DFT results

DD-r2SCANH with spin-orbit coupling run on BaAlGeH [P3m1] finished: computed band gap Eg = 1.27 eV
DFT-PBE run on Ca₃Al [Cmcm] finished: enthalpy of formation = -0.10 eV per atom
r2SCAN+rVV10 run on CsTh₂Te₆ [Amm2] finished: density = 6.59 g cm⁻³, decomposition energy ΔEd (compound minus competing phases) = -55 meV/atom, atomisation energy per atom = 4.49 eV per atom, total density of states (TDOS) at EF = 0.09 per eV per atom
PBEsol+DMFT at 600 K, paramagnetic run on SrLa3ZnNiO8 [Cm], double counting: following, kelvin: 600 finished: largest equal-time local moment ⟨m_z²⟩^(1/2) from dynamical mean-field theory (DMFT) = 1.36 μ_B